Simulation summary

compound & space group & case & method & remark & result \\
\hline
TiPtSe4 & - & sheet & vdW-DF-cx & - & CBM depth below vacuum 4.82 eV \\
Sc$_{2}$S$_{3}$ & #70 & (001) surface plane, 10.9 Å thick & r2SCAN+D3(BJ) & - & E$_{surf}$ 0.77 J/m^2 \\
CsSrSbBr6 & P312 & (11-20) surface, 3.8 Å film & PBEsol & doubtful: the cells may differ in a second way, such as a distortion that only some of them made, so their differences needn't come from the stated change & calculated band gap 2.32 eV \\
Al5PSb4 & R3m & - & r2SCAN+rVV10 & - & calculated max. energy gap near E$_{F}$ 0.687 eV; calculated HOMO-LUMO gap 0.687 eV \\
PdNi$_{4}$ & - & (100) thin film, thickness ≈ 7 Å, indexed as {211} in the underlying cubic cell & PBEsol+DMFT & - & highest long-lived on-site d-electron moment in the paramagnetic (PM) phase 0.790 μB; instantaneous d-shell moment (maximum over sites) 1.044 μB; effective mass enhancement 3.311 \\
Hg$_{2}$Zn$_{3}$SeTe$_{4}$ & #8 & point defect $\mathrm{I_{Te}}$ (site 3 of 4), sublattice concentration 1/12 & LDA & doubtful: it includes the strain energy of another functional's geometry & substitutional energy 0.58 eV \\
Sr2Au2Bi & P4/mbm & Pt substituting for Au, 1 in 12 & HSE06 & doubtful: it includes the strain energy of another functional's geometry & substitutional energy -0.23 eV \\
TiNbRu$_{3}$Al & #38 & - & PET-MAD-S 1.6 (machine-learned potential) & - & isotropic shear modulus μ (Hill approximation) 109.4 GPa; Hill Young's modulus E$_{H}$ 276.4 GPa; VRH Poisson's ratio 0.264; longitudinal acoustic velocity (polycrystalline average) 6.194 km/s; speed of sound (shear waves, polycrystal) 3.509 km/s; Debye temperature (elastic) 474.5 K \\
Ta$_{2}$CrFeRu$_{2}$ & #12 & - & mBEEF & doubtful: it includes the strain energy of another functional's geometry & mixing enthalpy with respect to R$\bar{3}$m Ta$_{2}$CrFe$_{3}$ and R$\bar{3}$m Ta$_{2}$CrRu$_{3}$ -35.02 meV atom⁻¹ \\
IrGe$_{2}$ & #225 & (110) surface plane, 8.4 Å thick & HSE06 & - & electronic DOS in a window of about ±0.2 eV centered on the Fermi energy 0.321 states/eV per atom \\
PbSn$_{5}$Te$_{6}$ & #12 & point defect $\mathrm{Sb_{Te}}$ (site 1 of 2), sublattice concentration 1/18 & HSE06 & doubtful: the cells may differ in a second way, such as a distortion that only some of them made, so their differences needn't come from the stated change & calculated max. energy gap near E$_{F}$ 0.361 eV \\
TiFe$_{3}$Al$_{2}$ & #123 & - & PET-OMat-S (machine-learned potential) & - & enthalpy of formation -0.37 eV atom⁻¹ \\
hexagonal WC & P-6m2 & Fe substituting for W, 1 in 18 & r²SCAN & doubtful: the average over energy may be far from the value at the Fermi level itself, and can even change the other way & electronic DOS in a window of about ±0.4 eV centered on the Fermi energy 0.152 states/eV per atom \\
CdHgZn2Te4 & P-4m2 & Se substituting for Te (next to 2 Hg and 2 Zn), 6.25% Se & HSE06 & - & calculated max. energy gap near E$_{F}$ 1.224 eV; calculated HOMO-LUMO gap 1.224 eV \\
MgHgI$_{2}$ & #166 & - & PBEsol & - & elastic constant C$_{44}$ -0.68 GPa \\
Cd2HgS2Te & Imm2 & (100) surface, 12.9 Å film & r²SCAN & - & ionisation energy 5.71 eV \\